Relaxed structures from a DFT study of Ag on Al's site in YAl3N4 (Cm)

They can include metastable forms and reference structures, such as a clean host or a free molecule. Learned potentials proposed many of the starting structures, and made any amorphous part.

A periodic cell (1 Ag, 26 Al, 36 N and 9 Y atoms, charge -4), relaxed in HSE06:
72
Lattice="0 -9.8123 0 9.1326 0 5.0285 -8.6343 -4.9061 5.0669" pbc="T T T"
Y 0.017 -9.812 0.076
N 0.127 -4.901 1.224
N 0.147 -8.091 1.312
N 0.131 -1.732 1.288
Al 1.812 -4.897 2.019
Al 1.881 -8.079 2.06
Al 1.85 -1.712 2.066
Al -1.444 -8.124 2.288
Al -1.458 -1.702 2.269
Al -1.314 -4.898 2.401
N -1.913 -9.821 2.81
N 4.682 -8.208 3.388
N -1.247 -6.543 3.369
N -1.257 -3.253 3.387
N 4.659 -1.612 3.401
N 4.635 -4.918 3.484
N 1.608 -7.805 3.848
N 1.133 -4.881 3.875
N 1.508 -1.882 3.867
N -4.577 -9.809 4.042
N 7.207 -9.816 4
N 7.075 -6.582 3.985
N -4.516 -6.506 4.007
N -4.527 -3.308 3.99
N 7.064 -3.241 3.957
Al 6.263 -8.179 4.446
Al 0.39 -6.579 4.384
Al 0.387 -3.214 4.387
Al 6.254 -1.648 4.438
Al -5.399 -11.456 4.547
Al -5.469 -4.909 4.513
Al 6.262 -4.906 4.483
Al -5.402 -8.166 4.561
Ag 0.412 -9.72 4.695
Y -2.488 -9.82 4.968
Y 3.031 -4.935 4.97
Y -2.621 -13.069 5.095
Y 3.257 -11.441 5.12
Y 3.297 -8.194 5.133
Y -2.593 -6.589 5.096
N -2.573 -11.398 6.413
N -2.612 -8.251 6.419
N 5.896 -8.041 6.359
N 3.341 -6.472 6.403
N -2.55 -4.921 6.416
N 3.324 -3.364 6.376
N 5.894 -1.788 6.352
N -5.763 -11.408 6.492
N 3.444 -9.829 6.503
N -5.781 -8.201 6.516
N -5.84 -4.903 6.487
N 6.034 -4.906 6.508
N 0.099 -13.072 6.595
N 0.112 -6.529 6.603
Al -0.844 -8.307 7.135
Al 5.049 -6.485 7.119
Al 5.034 -3.335 7.102
Al -0.856 -11.353 7.208
Al 5.289 -9.82 7.206
Al -0.85 -4.909 7.205
Al -4.055 -11.436 7.521
Al -4.068 -8.199 7.532
Al 1.91 -6.523 7.546
Al -4.089 -4.914 7.483
Al 1.909 -3.301 7.542
N 0.198 -9.83 7.686
Al 2.068 -9.821 7.738
N 2.189 -11.565 8.573
N 2.191 -8.078 8.574
N 2.025 -4.91 8.558
Y 0.471 -11.407 9.907
Y 0.453 -8.22 9.878

A periodic cell (1 Ag, 26 Al, 36 N and 9 Y atoms, charge -3, net moment 1 μB), relaxed in HSE06 with forces of up to 0.10 eV/Å left:
72
Lattice="0 -9.8123 0 9.1326 0 5.0285 -8.6343 -4.9061 5.0669" pbc="T T T"
Y 0.004 -9.813 0.084
N 0.159 -8.113 1.346
N 0.132 -4.904 1.265
N 0.148 -1.708 1.33
Al 1.828 -4.904 2.041
Al 1.895 -8.101 2.085
Al 1.874 -1.703 2.089
Al -1.442 -8.125 2.309
Al -1.453 -1.706 2.293
Al -1.329 -4.903 2.418
N -1.891 -9.825 2.829
N 4.708 -8.195 3.379
N -1.248 -6.543 3.383
N -1.254 -3.261 3.4
N 4.692 -1.633 3.39
N 4.674 -4.919 3.466
N 1.586 -7.832 3.879
N 1.164 -4.894 3.891
N 1.519 -1.909 3.89
N 7.154 -6.566 3.981
N -4.562 -6.519 3.99
N -4.572 -3.301 3.978
N 7.147 -3.257 3.972
N 7.214 -0.007 3.982
N -4.543 -9.812 4.054
Al 6.29 -8.169 4.436
Al 0.395 -6.563 4.402
Al 0.394 -3.244 4.408
Al 6.281 -1.657 4.435
Al -5.426 -11.439 4.518
Al -5.426 -8.19 4.526
Al -5.497 -4.913 4.509
Al 6.289 -4.91 4.485
Ag 0.522 -9.759 4.588
Y -2.467 -9.816 4.967
Y 3.071 -4.929 4.972
Y -2.659 -13.074 5.075
Y 3.292 -11.443 5.117
Y 3.324 -8.197 5.123
Y -2.636 -6.586 5.074
N 5.911 -1.791 6.348
N -2.552 -11.414 6.396
N -2.576 -8.236 6.41
N 5.916 -8.039 6.352
N 3.331 -6.48 6.401
N -2.549 -4.923 6.396
N 3.319 -3.357 6.383
N -5.775 -11.417 6.486
N 3.458 -9.826 6.502
N -5.786 -8.204 6.501
N -5.826 -4.908 6.504
N 6.031 -4.908 6.501
N 0.1 -6.541 6.577
N 0.096 -3.274 6.572
Al 5.041 -6.491 7.112
Al 5.028 -3.333 7.101
Al -0.863 -11.419 7.211
N 0.146 -9.823 7.181
Al 5.294 -9.82 7.208
Al -0.867 -8.224 7.191
Al -0.852 -4.913 7.182
Al -4.044 -11.434 7.497
Al -4.057 -8.207 7.505
Al 1.892 -6.535 7.535
Al -4.065 -4.918 7.486
Al 1.892 -3.297 7.532
Al 1.985 -9.822 7.627
N 2.126 -11.516 8.543
N 2.129 -8.13 8.545
N 1.995 -4.915 8.554
Y 0.51 -11.438 10
Y 0.503 -8.192 9.987

The host's own cell (3 Al, 4 N and 1 Y atoms), relaxed in DD-RSH-CAM with the lattice held:
8
Lattice="0 3.2708 0 -2.712 0 5.0541 5.9223 -1.6354 -0.0128" pbc="T T T"
Y 0.009 0 0.001
N 0.149 1.635 1.34
N 2.818 0 1.46
Al 1.852 1.635 2.085
Al 4.598 0 2.443
N -1.21 0 3.446
N 1.296 1.635 3.956
Al 0.403 0 4.464

A periodic cell (1 Ag, 26 Al, 36 N and 9 Y atoms, charge +4), relaxed in DD-RSH-CAM with forces of up to 0.28 eV/Å left:
72
Lattice="0 -9.8123 0 9.1326 0 5.0285 -8.6343 -4.9061 5.0669" pbc="T T T"
Y 0.038 -3.179 0.021
Y -0.029 -9.841 0.101
N 0.176 -8.142 1.303
N 0.131 -4.862 1.263
N 0.349 -1.635 1.657
Al 2.191 -1.593 1.71
Al 1.948 -8.08 2
Al 1.836 -4.888 2.023
Al -1.432 -8.106 2.295
Al -1.372 -4.938 2.363
Al -1.428 -1.756 2.427
N -1.777 -9.822 3.014
Ag 0.559 -9.922 3.417
N 4.751 -8.156 3.377
N -1.199 -6.556 3.369
N 4.73 -4.915 3.391
N -1.252 -3.345 3.493
N 4.549 -1.634 3.464
N 1.527 -8.017 3.831
N -4.687 -3.3 3.838
N -4.733 -9.822 3.93
N -4.583 -6.519 3.944
N 1.283 -4.931 3.91
N 7.189 -3.24 3.99
N 7.184 -0.05 3.991
Al 0.438 -6.628 4.314
Al -5.522 -4.91 4.38
Al 6.311 -4.92 4.44
Al -5.496 -11.548 4.543
Al 6.293 -8.2 4.491
Al -5.442 -8.101 4.517
Al 6.204 -1.66 4.512
Al 0.117 -3.757 4.648
Y 2.927 -11.396 5.022
Y -2.749 -9.794 4.976
Y -2.661 -6.511 5.004
Y 3.221 -4.95 4.985
Y -2.861 -3.328 4.999
Y 3.326 -8.208 5.064
N 0.702 -10.132 6.008
N -2.589 -11.461 6.294
N 3.647 -9.943 6.316
N 3.292 -3.239 6.257
N -2.579 -8.16 6.364
N 5.988 -8.087 6.379
N 3.326 -6.541 6.381
N -2.488 -4.902 6.405
N 6.001 -4.919 6.447
N -5.682 -4.838 6.385
N 6.086 -1.797 6.416
N -5.777 -11.402 6.466
N -5.733 -8.187 6.477
N 0.092 -3.359 6.533
N 0.098 -6.568 6.562
N 0.072 -9.535 6.663
Al 5.011 -3.29 7.005
Al 5.432 -9.857 7.086
Al 5.039 -6.524 7.076
Al -0.842 -5 7.223
Al -1.204 -12.003 7.269
Al -1.091 -7.821 7.296
Al -4.054 -11.428 7.481
Al -4.034 -8.19 7.523
Al 1.887 -6.575 7.502
Al -3.979 -4.892 7.517
Al 1.973 -3.305 7.545
Al 2.787 -9.838 7.899
N 2.099 -11.47 8.476
N 2.084 -8.204 8.535
N 1.932 -4.942 8.526
N -1.432 -11.501 8.999
Y 0.54 -11.426 10

A periodic cell (1 Ag, 26 Al, 36 N and 9 Y atoms, charge +3, net moment 1 μB), relaxed in DD-RSH-CAM with forces of up to 0.13 eV/Å left:
72
Lattice="0 -9.8123 0 9.1326 0 5.0285 -8.6343 -4.9061 5.0669" pbc="T T T"
Y -0.038 -9.833 0.104
N 0.169 -8.117 1.285
N 0.132 -4.84 1.267
N 0.35 -1.626 1.652
Al 2.179 -1.59 1.707
Al 1.933 -8.064 1.998
Al 1.838 -4.877 2.028
Al -1.425 -8.086 2.291
Al -1.366 -4.927 2.375
Al -1.407 -1.752 2.423
N -1.775 -9.813 2.997
N 4.717 -8.163 3.392
N -1.192 -6.542 3.377
N 4.726 -4.92 3.403
Ag 0.519 -9.894 3.507
N -1.242 -3.328 3.502
N 4.521 -1.647 3.472
N 1.533 -7.967 3.81
N -4.738 -9.82 3.937
N -4.583 -6.517 3.944
N 1.288 -4.905 3.915
N -4.663 -3.297 3.857
N 7.177 -0.049 3.994
Al 6.295 -8.177 4.448
Al 0.438 -6.611 4.352
Al -5.517 -4.906 4.383
Al 6.318 -4.922 4.438
Al -5.49 -11.545 4.547
Al -5.445 -8.103 4.513
Al 6.213 -1.673 4.482
Al 0.126 -3.733 4.659
Y -2.75 -9.815 4.968
Y -2.657 -6.537 5.017
Y 3.221 -4.94 4.994
Y -2.838 -3.347 5.037
Y 2.892 -11.376 5.077
Y 3.289 -8.227 5.074
Y -8.607 -8.08 5.073
N 0.797 -10.079 6.006
N -2.62 -11.474 6.302
N 3.705 -9.95 6.334
N 3.301 -3.239 6.278
N -2.583 -8.189 6.358
N 6.009 -8.069 6.367
N 3.332 -6.544 6.38
N -2.529 -4.944 6.416
N 6.005 -4.917 6.448
N -5.703 -4.832 6.393
N 6.117 -1.808 6.405
N -5.786 -11.393 6.466
N -5.735 -8.182 6.473
N 0.095 -6.576 6.525
N 0.083 -3.335 6.535
N -0.137 -9.913 6.687
Al 5.03 -3.284 7.019
Al 5.466 -9.852 7.066
Al 5.046 -6.523 7.076
Al -1.07 -11.723 7.197
Al -0.999 -7.99 7.221
Al -0.877 -4.993 7.223
Al -4.057 -11.439 7.491
Al -4.028 -8.196 7.525
Al 1.878 -6.575 7.49
Al -4.006 -4.9 7.53
Al 1.946 -3.312 7.537
Al 2.776 -9.839 7.884
N 2.105 -11.48 8.476
N 2.081 -8.2 8.527
N 1.935 -4.947 8.524
N -1.43 -11.484 8.989
N -1.433 -8.166 9.02
Y 0.537 -11.397 9.994

A periodic cell (1 Ag, 26 Al, 36 N and 9 Y atoms, charge +2, net moment 2 μB), relaxed in DD-RSH-CAM with forces of up to 0.26 eV/Å left:
72
Lattice="0 -9.8123 0 9.1326 0 5.0285 -8.6343 -4.9061 5.0669" pbc="T T T"
Y -0.045 -9.817 0.104
N 0.166 -8.086 1.259
N 0.125 -4.826 1.257
N 0.338 -1.62 1.61
Al 2.157 -1.589 1.722
Al 1.904 -8.052 2.003
Al 1.83 -4.869 2.024
Al -1.4 -8.071 2.293
Al -1.364 -4.913 2.375
Al -1.388 -1.741 2.412
N -1.75 -9.801 2.981
N 4.695 -8.169 3.412
N -1.194 -6.522 3.383
N 4.714 -4.921 3.404
N -1.238 -3.311 3.501
N 4.499 -1.651 3.482
Ag 0.525 -9.953 3.668
N 1.518 -7.921 3.797
N -4.713 -9.824 3.948
N -4.585 -6.519 3.946
N 1.284 -4.87 3.914
N -4.652 -3.305 3.873
N 7.169 -0.054 3.993
Al 6.289 -8.17 4.444
Al 0.434 -6.582 4.364
Al -5.52 -4.91 4.391
Al 6.313 -4.921 4.43
Al -5.435 -8.12 4.515
Al 6.21 -1.685 4.469
Al -5.47 -11.535 4.555
Al 0.147 -3.672 4.658
Y -2.686 -9.828 4.984
Y -2.659 -6.544 5.023
Y 3.215 -4.933 4.993
Y -2.824 -3.355 5.048
Y 2.878 -11.364 5.131
Y 3.248 -8.243 5.077
N 0.862 -10.184 5.969
N -2.648 -11.494 6.312
N 3.764 -9.937 6.344
N 3.304 -3.254 6.3
N -2.609 -8.189 6.358
N 6.032 -8.054 6.371
N 3.335 -6.548 6.374
N -2.55 -4.957 6.428
N -5.721 -4.832 6.405
N 6.133 -1.817 6.4
N -5.794 -11.386 6.469
N -5.748 -8.178 6.473
N 0.092 -6.592 6.518
N 6.005 -4.915 6.452
N 0.07 -3.336 6.545
N -0.182 -9.918 6.612
Al 5.036 -3.284 7.028
Al 5.499 -9.842 7.076
Al 5.051 -6.528 7.074
Al -1.043 -11.633 7.17
Al -0.964 -8.104 7.165
Al -0.889 -5.003 7.22
Al -4.072 -11.448 7.496
Al -4.042 -8.192 7.525
Al 1.878 -6.582 7.485
Al -4.026 -4.905 7.544
Al 1.934 -3.316 7.54
Al 2.765 -9.851 7.855
N 2.128 -11.492 8.487
N 2.093 -8.209 8.519
N 1.933 -4.955 8.525
N -1.444 -11.48 8.978
N -1.438 -8.18 8.989
Y 0.531 -11.375 9.967
Y 0.518 -8.071 10.072

A periodic cell (1 Ag, 26 Al, 36 N and 9 Y atoms, charge +1, net moment 3 μB), relaxed in DD-RSH-CAM:
72
Lattice="0 -9.8123 0 9.1326 0 5.0285 -8.6343 -4.9061 5.0669" pbc="T T T"
Y -0.003 -9.813 0.054
N 0.138 -4.909 1.312
N 0.185 -8.141 1.386
N 0.183 -1.674 1.381
Al 1.968 -8.118 1.962
Al 1.858 -4.907 2.048
Al 1.966 -1.695 1.963
Al -1.397 -8.077 2.355
Al -1.354 -4.908 2.422
Al -1.398 -1.74 2.353
N -1.335 -9.815 3.119
N 4.659 -8.174 3.44
N -1.239 -6.534 3.442
N 4.717 -4.907 3.44
N -1.239 -3.281 3.44
N 4.661 -1.641 3.44
N 1.371 -7.898 3.758
N 1.372 -1.91 3.761
N 1.286 -4.903 3.933
N -4.515 -9.811 3.968
N 7.206 -9.811 3.978
N 7.18 -6.574 4.001
N -4.607 -6.525 3.953
N -4.607 -3.284 3.954
N 7.181 -3.237 4.001
Al -5.511 -4.906 4.45
Al -5.451 -11.436 4.467
Al -5.451 -8.187 4.466
Al 6.282 -8.18 4.461
Al 0.363 -6.446 4.465
Al 6.316 -4.906 4.479
Al 0.363 -3.362 4.465
Al 6.283 -1.632 4.461
Ag 0.425 -9.807 4.684
Y 3.154 -11.434 5.05
Y -2.557 -9.813 5.026
Y 3.149 -8.192 5.049
Y 3.21 -4.908 5.024
Y -2.711 -13.081 5.079
Y -2.711 -6.544 5.08
N -2.552 -11.418 6.391
N 3.357 -9.813 6.393
N -2.553 -8.209 6.392
N 3.337 -6.549 6.36
N -2.557 -4.906 6.42
N 3.337 -3.267 6.36
N -5.76 -11.417 6.466
N -5.761 -8.208 6.467
N 5.993 -8.15 6.477
N 0.104 -6.545 6.519
N -5.793 -4.907 6.488
N 6.009 -4.906 6.503
N 0.105 -3.267 6.521
N 5.992 -1.662 6.476
N 0.078 -9.813 6.95
Al 5.073 -9.812 7.119
Al 5.036 -6.529 7.116
Al 5.036 -3.283 7.116
Al -0.879 -11.443 7.219
Al -0.88 -8.182 7.219
Al -0.856 -4.905 7.169
Al -4.024 -11.425 7.508
Al -4.025 -8.202 7.507
Al 1.894 -6.541 7.514
Al -4.037 -4.908 7.522
Al 1.894 -3.274 7.514
Al 1.896 -9.814 7.576
N 2.071 -11.464 8.517
N 2.071 -8.161 8.517
N 1.977 -4.907 8.514
Y 0.521 -11.448 10.056
Y 0.522 -8.183 10.056

A periodic cell (1 Ag, 26 Al, 36 N and 9 Y atoms, net moment 2 μB), relaxed in DD-RSH-CAM with forces of up to 0.21 eV/Å left:
72
Lattice="0 -9.8123 0 9.1326 0 5.0285 -8.6343 -4.9061 5.0669" pbc="T T T"
N 0.163 -8.146 1.301
N 0.145 -4.909 1.314
N 0.163 -1.669 1.297
Al 1.892 -8.132 1.993
Al 1.89 -1.68 1.995
Al 1.854 -4.906 2.052
Al -1.35 -8.124 2.365
Al -1.339 -4.905 2.426
Al -1.349 -1.686 2.362
N -1.373 -9.812 3.199
N 4.688 -8.182 3.431
N -1.233 -6.538 3.426
N 4.702 -4.905 3.438
N -1.235 -3.272 3.425
N 4.689 -1.629 3.43
N 1.423 -7.909 3.815
N 1.421 -1.897 3.82
N 1.281 -4.903 3.93
N -4.57 -9.813 3.984
N 7.164 -6.568 3.995
N -4.599 -6.531 3.963
N -4.6 -3.28 3.964
N 7.165 -3.246 3.997
Al 0.372 -6.481 4.443
Al 0.37 -3.328 4.442
Al -5.475 -11.45 4.481
Al -5.471 -8.175 4.482
Al 6.297 -8.188 4.459
Al -5.501 -4.907 4.461
Al 6.302 -4.908 4.475
Al 6.297 -1.627 4.459
Ag 0.399 -9.808 4.675
Y -2.63 -9.808 5.034
Y 3.192 -4.908 5.021
Y 3.208 -11.437 5.06
Y 3.209 -8.191 5.061
Y -2.694 -6.546 5.065
Y -8.622 -4.907 5.064
Y -2.695 -3.276 5.066
N -2.556 -11.433 6.394
N 3.359 -9.815 6.417
N -2.556 -8.193 6.399
N 3.358 -6.537 6.364
N -2.561 -4.909 6.4
N 3.356 -3.278 6.366
N -5.777 -11.428 6.489
N -5.78 -8.196 6.488
N 5.997 -8.163 6.476
N 0.1 -6.548 6.523
N -5.815 -4.907 6.494
N 6.02 -4.907 6.503
N 0.1 -3.266 6.522
N 5.996 -1.65 6.477
N 0.084 -9.815 6.961
Al 5.081 -9.811 7.14
Al 5.054 -6.532 7.121
Al 5.052 -3.282 7.121
Al -0.888 -11.443 7.217
Al -0.887 -8.184 7.218
Al -0.863 -4.907 7.155
Al -4.03 -11.44 7.511
Al -4.032 -8.184 7.511
Al 1.902 -6.54 7.5
Al -4.046 -4.906 7.505
Al 1.9 -3.273 7.501
Al 1.904 -9.813 7.584
N 2.064 -11.476 8.514
N 2.068 -8.149 8.513
N 2.01 -4.907 8.485
N -1.426 -4.907 9.024
Y 0.503 -11.433 10.042
Y 0.506 -8.198 10.043

A periodic cell (1 Ag, 26 Al, 36 N and 9 Y atoms, charge -2), relaxed in DD-RSH-CAM with forces of up to 0.16 eV/Å left:
72
Lattice="0 -9.8123 0 9.1326 0 5.0285 -8.6343 -4.9061 5.0669" pbc="T T T"
Y 0.014 -9.813 0.063
N 0.15 -8.13 1.338
N 0.134 -4.909 1.299
N 0.15 -1.681 1.338
Al 1.875 -8.109 2.087
Al 1.837 -4.907 2.056
Al 1.874 -1.701 2.087
Al -1.41 -8.136 2.352
Al -1.327 -4.904 2.443
Al -1.411 -1.672 2.351
N -1.687 -9.81 3.05
N 4.703 -8.184 3.412
N -1.246 -6.548 3.423
N -1.245 -3.259 3.421
N 4.704 -1.626 3.409
N 4.688 -4.905 3.452
N 1.51 -7.86 3.876
N 1.21 -4.905 3.911
N 1.507 -1.944 3.877
N -4.568 -9.812 4.043
N 7.218 -9.813 3.987
N 7.165 -6.559 3.996
N -4.594 -6.528 3.98
N -4.593 -3.284 3.979
N 7.166 -3.256 3.996
Al 0.403 -6.527 4.412
Al 0.405 -3.284 4.41
Al -5.468 -11.441 4.505
Al -5.468 -8.185 4.506
Al 6.29 -8.173 4.457
Al -5.507 -4.906 4.498
Al 6.293 -4.907 4.486
Al 6.29 -1.642 4.454
Ag 0.485 -9.808 4.559
Y -2.573 -9.812 5.024
Y 3.114 -4.912 4.991
Y -2.68 -13.081 5.073
Y 3.261 -11.442 5.099
Y 3.259 -8.192 5.1
Y -2.68 -6.547 5.074
N -2.552 -11.437 6.404
N -2.551 -8.191 6.406
N 5.955 -8.094 6.414
N 3.337 -6.493 6.387
N -2.555 -4.907 6.405
N 3.335 -3.328 6.386
N 5.953 -1.721 6.411
N -5.783 -11.422 6.49
N 3.42 -9.817 6.485
N -5.785 -8.204 6.491
N -5.822 -4.906 6.513
N 6.028 -4.907 6.514
N 0.095 -6.542 6.567
N 0.095 -3.272 6.566
N 0.096 -9.814 6.989
Al 5.037 -6.508 7.115
Al 5.035 -3.307 7.114
Al -0.873 -11.43 7.22
Al 5.216 -9.813 7.206
Al -0.872 -8.198 7.22
Al -0.859 -4.907 7.18
Al -4.041 -11.44 7.507
Al -4.042 -8.183 7.507
Al 1.893 -6.533 7.522
Al -4.056 -4.904 7.499
Al 1.891 -3.28 7.521
Al 1.93 -9.813 7.585
N 2.07 -11.484 8.537
N 2.069 -8.141 8.538
N 1.998 -4.906 8.533
Y 0.502 -11.442 10.048
Y 0.502 -8.185 10.05

A periodic cell (1 Ag, 26 Al, 36 N and 9 Y atoms, charge -1, net moment 1 μB), relaxed in DD-RSH-CAM with forces of up to 0.27 eV/Å left:
72
Lattice="0 -9.8123 0 9.1326 0 5.0285 -8.6343 -4.9061 5.0669" pbc="T T T"
Y 0.018 -9.81 0.03
N 0.152 -8.123 1.308
N 0.136 -4.907 1.312
N 0.149 -1.686 1.306
Al 1.868 -8.109 2.065
Al 1.841 -4.904 2.067
Al 1.866 -1.697 2.063
Al -1.364 -8.095 2.352
Al -1.338 -4.904 2.437
Al -1.366 -1.71 2.353
N -1.398 -9.809 3.14
N 4.7 -8.18 3.425
N -1.249 -6.536 3.428
N -1.248 -3.27 3.426
N 4.699 -1.629 3.425
N 4.687 -4.905 3.456
N 1.447 -7.878 3.856
N 1.234 -4.899 3.93
N 1.443 -1.921 3.855
N -4.536 -9.809 4.002
N 7.211 -9.809 3.982
N 7.153 -6.563 4.009
N -4.598 -6.524 3.986
N -4.597 -3.285 3.986
N 7.152 -3.245 4.01
Al 0.395 -6.507 4.42
Al 0.393 -3.296 4.423
Al -5.461 -11.444 4.505
Al -5.464 -8.177 4.506
Al 6.292 -8.183 4.469
Al -5.511 -4.905 4.5
Al 6.288 -4.905 4.496
Al 6.292 -1.624 4.468
Ag 0.51 -9.806 4.569
Y -2.572 -9.818 5.032
Y 3.143 -4.908 5.015
Y -2.687 -13.071 5.079
Y 3.218 -11.451 5.057
Y 3.219 -8.175 5.057
Y -2.688 -6.543 5.082
N -2.559 -11.422 6.406
N 3.345 -9.814 6.426
N -2.561 -8.202 6.404
N 3.351 -6.517 6.383
N -2.563 -4.903 6.412
N 3.351 -3.296 6.38
N -5.783 -11.421 6.49
N -5.783 -8.201 6.493
N 5.983 -8.152 6.486
N -5.827 -4.904 6.52
N 6.016 -4.903 6.519
N 5.981 -1.653 6.483
N 0.095 -6.542 6.562
N 0.095 -3.265 6.562
N 0.069 -9.808 7
Al 5.059 -9.809 7.144
Al 5.04 -6.52 7.137
Al 5.039 -3.286 7.136
Al -0.886 -11.432 7.229
Al -0.888 -8.186 7.229
Al -0.861 -4.904 7.175
Al -4.044 -11.435 7.513
Al -4.044 -8.187 7.515
Al 1.9 -6.539 7.521
Al -4.059 -4.904 7.511
Al 1.902 -3.272 7.519
Al 1.895 -9.811 7.573
N 2.085 -11.472 8.525
N 2.083 -8.151 8.527
N 2.009 -4.905 8.512
Y 0.507 -11.427 10.029
Y 0.505 -8.197 10.031

A periodic cell (1 Ag, 26 Al, 36 N and 9 Y atoms, charge -4), relaxed in DD-RSH-CAM with forces of up to 0.19 eV/Å left:
72
Lattice="0 -9.8123 0 9.1326 0 5.0285 -8.6343 -4.9061 5.0669" pbc="T T T"
Y 0.02 -9.813 0.072
N 0.128 -4.902 1.227
N 0.142 -8.096 1.308
N 0.128 -1.728 1.287
Al 1.813 -4.899 2.018
Al 1.878 -8.075 2.054
Al 1.85 -1.719 2.062
Al -1.448 -8.125 2.285
Al -1.462 -1.694 2.265
Al -1.312 -4.895 2.403
N -1.922 -9.818 2.81
N 4.683 -8.207 3.385
N -1.249 -6.541 3.367
N -1.256 -3.247 3.383
N 4.664 -1.609 3.397
N 4.634 -4.916 3.487
N 1.621 -7.792 3.838
N 1.137 -4.888 3.875
N 1.529 -1.908 3.857
N -4.574 -9.81 4.046
N 7.204 -9.817 4.008
N 7.075 -6.584 3.995
N -4.515 -6.509 4.006
N -4.522 -3.305 3.99
N 7.065 -3.243 3.971
Al 6.256 -8.178 4.445
Al 0.393 -6.579 4.362
Al 0.393 -3.222 4.364
Al 6.249 -1.651 4.438
Al -5.402 -11.456 4.542
Al -5.462 -4.908 4.513
Al 6.257 -4.909 4.487
Al -5.403 -8.168 4.553
Ag 0.4 -9.728 4.668
Y -2.485 -9.815 4.972
Y 3.032 -4.936 4.97
Y -2.62 -13.066 5.096
Y 3.263 -11.453 5.121
Y 3.3 -8.183 5.132
Y -2.595 -6.594 5.097
N -2.57 -11.399 6.414
N -2.608 -8.248 6.424
N 5.893 -8.042 6.358
N 3.342 -6.468 6.403
N -2.545 -4.92 6.407
N 3.326 -3.368 6.378
N 5.889 -1.783 6.352
N -5.763 -11.411 6.488
N 3.436 -9.827 6.5
N -5.782 -8.203 6.508
N -5.835 -4.904 6.488
N 6.032 -4.906 6.513
N 0.096 -13.075 6.613
N 0.109 -6.528 6.621
Al 5.046 -6.485 7.117
Al 5.033 -3.333 7.101
Al -0.864 -11.362 7.227
Al 5.287 -9.816 7.215
Al -0.855 -8.297 7.164
Al -0.856 -4.909 7.213
Al -4.053 -11.433 7.521
Al -4.068 -8.197 7.531
Al -4.079 -4.913 7.478
Al 1.917 -3.297 7.546
Al 1.917 -6.52 7.55
N 0.192 -9.83 7.665
Al 2.061 -9.819 7.735
N 2.183 -11.559 8.578
N 2.186 -8.077 8.578
N 2.036 -4.907 8.562
Y 0.47 -11.403 9.914
Y 0.454 -8.227 9.887

A periodic cell (1 Ag, 26 Al, 36 N and 9 Y atoms, charge -3, net moment 1 μB), relaxed in DD-RSH-CAM with forces of up to 0.22 eV/Å left:
72
Lattice="0 -9.8123 0 9.1326 0 5.0285 -8.6343 -4.9061 5.0669" pbc="T T T"
Y 0.007 -9.815 0.077
N 0.154 -8.119 1.338
N 0.133 -4.906 1.259
N 0.143 -1.704 1.325
Al 1.825 -4.906 2.039
Al 1.89 -8.097 2.079
Al 1.87 -1.708 2.084
Al -1.443 -8.126 2.306
Al -1.456 -1.696 2.288
Al -1.324 -4.899 2.415
N -1.902 -9.82 2.836
N 4.708 -8.195 3.377
N -1.248 -6.54 3.378
N -1.253 -3.255 3.393
N 4.691 -1.626 3.39
N 4.669 -4.917 3.467
N 1.592 -7.823 3.87
N 1.168 -4.9 3.891
N 1.527 -1.925 3.88
N 7.15 -6.568 3.99
N -4.554 -6.524 3.99
N -4.563 -3.298 3.977
N 7.144 -3.259 3.977
N 7.213 -0.007 3.988
N -4.542 -9.813 4.056
Al 6.284 -8.17 4.434
Al 0.396 -6.563 4.385
Al 0.397 -3.253 4.388
Al 6.277 -1.659 4.431
Al -5.427 -11.441 4.515
Al -5.427 -8.189 4.522
Al -5.485 -4.913 4.506
Al 6.282 -4.912 4.483
Ag 0.504 -9.764 4.589
Y -2.465 -9.816 4.977
Y 3.071 -4.932 4.972
Y 3.289 -11.457 5.116
Y 3.321 -8.183 5.123
Y -2.629 -6.581 5.078
Y -2.653 -3.267 5.075
N 5.908 -1.788 6.347
N -2.548 -11.418 6.397
N -2.576 -8.23 6.414
N 5.914 -8.042 6.353
N 3.333 -6.477 6.401
N -2.544 -4.921 6.394
N 3.321 -3.361 6.381
N -5.774 -11.417 6.484
N 3.448 -9.826 6.495
N -5.787 -8.207 6.498
N -5.826 -4.908 6.503
N 6.03 -4.909 6.504
N 0.099 -6.541 6.591
N 0.095 -3.274 6.582
Al 5.039 -6.491 7.11
Al 5.027 -3.333 7.098
Al -0.865 -11.416 7.224
N 0.147 -9.824 7.204
Al 5.288 -9.82 7.209
Al -0.871 -8.229 7.2
Al -0.854 -4.913 7.187
Al -4.039 -11.434 7.498
Al -4.055 -8.201 7.508
Al 1.9 -6.532 7.537
Al -4.058 -4.915 7.479
Al 1.899 -3.294 7.534
Al 1.988 -9.819 7.636
N 2.125 -11.516 8.552
N 2.128 -8.124 8.553
N 2.008 -4.912 8.556
Y 0.505 -11.441 10.002
Y 0.498 -8.192 9.988
